| Formula | Space group | Theory | Absorption of a small sphere in water (400 to 700 nm) [μm²/μm³] | Absorption of a small sphere in water (700 to 1350 nm) [μm²/μm³] |
|---|---|---|---|---|
| hcp Pd | - | r2SCAN | 15 | 3.6 |
| ThTc$_4$Ge$_2$ | Cmmm, No. 65 | r2SCAN | 6.4 | 2.9 |
| BaPt$_4$Al$_6$ | P-6m2, No. 187 | r2SCAN | 23 | 4.5 |
| Hf$_2$NbZn$_6$ | P6/mmm, No. 191 | r2SCAN | 16 | 5.6 |
| HfTiN2 | P4/mmm | r2SCAN | 53 | 1.7 |
| LaBi$_3$ | Pm-3m, No. 221 | r²SCAN+rVV10 | 12 | 3.5 |
| Ca$_2$Rh$_2$GaSn$_3$ | Cm, No. 8 | r2SCAN | 20 | 7.5 |
| SrMnCoP2 | I-4m2 | r2SCAN | 18 | 6.9 |
| SrY$_3$Rh$_8$ | R3m, No. 160 | r2SCAN | 15 | 2.8 |
| HfCoSi$_3$ | Cmmm, No. 65 | r2SCAN | 11 | 5.5 |
| Sr$_2$Ga$_2$Sn$_3$ | Cmcm, No. 63 | r2SCAN | 16 | 5.5 |
| Nd$_4$MgRu | F-43m, No. 216 | r2SCAN | 14 | 4.7 |
| Ca$_2$Cu$_4$Zn$_3$Ga | P-4m2, No. 115 | r2SCAN | 25 | 2.3 |
| La$_4$SbAsS$_2$ | P2/m, No. 10 | r²SCAN+rVV10 | 11 | 18 |
| Zr$_6$NiSe$_2$ | P-62m, No. 189 | r2SCAN | 14 | 4.0 |
| CaZnAl | R-3m, No. 166 | r2SCAN | 21 | 3.5 |